Simulation summary

- wurtzite GaN, Li–Fe defect pair (Li$_{i}$–Fe$_{Ga}$), charge 0, Cs symmetry, local vibrational mode: the 3rd highest of 6, in a phonon gap: r2SCAN meta-GGA fractional contribution of the defect's lithium atom to the kinetic energy of the mode 0.59, normalized kinetic energy distribution (KED) weight in the mode for a neighboring N atom 2.00 Å away from the defect's Li 0.10, mode KE fraction on one nearby N 0.08, proportion of the vibrational mode's kinetic energy carried by an N neighbour 1.88 Å away from the Li of the defect (greater share of 2 such neighbours) 0.03, KE(N)/KE(mode) for N at 1.88 Å from defect Li (lower ratio of 2 such atoms) 0.03, angle between the c axis and the displacement of the defect Li atom 65 °